Simulation summary

clean (100) surface of TiN, reaction HfCl4 → HfCl3* + Cl* at a full inhibitor layer of ethanol (bound by EtOH → C2H5O* + ½ H2; 6.7 per nm²), 1.78 nm² supercell
functional: optB88-vdW//r2SCAN+rVV10
remark: not checked against measurements; from a constrained structure, not a true saddle; the top may be a constrained point on the way into the layer
ETS relative to the separated reactants: 0.90 eV
inhibitor-induced shift in transition-state energy (inhibited minus uninhibited surface, each at its best site): 2.74 eV